First-principles data

1. TlGaCl3F3 [P1, no. 1]: DFT (PBEsol) mean electron effective mass 0.62 electron masses
2. MgSe [R3m, no. 160], [1-100] axis strained uniaxially by +1.6%: mBJ calculated smallest direct gap 3.999 eV [experimental value: unstrained MgSe (zinc blende, F-43m): band gap 4.05 eV (300 K)]
3. K2GaH5 [P4/mmm]: DFT (PBEsol) lowest optical phonon at the zone centre (negative if imaginary) 92.05 cm⁻¹, mean electronic relative permittivity 3.730, long-wavelength refractive index (mean over directions) 1.931
4. CaSiTeO6 [P312, no. 149]: DFT (PBEsol) shear modulus (Hill average) 66.34 GPa, Young's modulus (Hill average) 168.7 GPa, elastic constant C11 301.3 GPa, elastic constant C12 121.3 GPa, elastic constant C13 56.63 GPa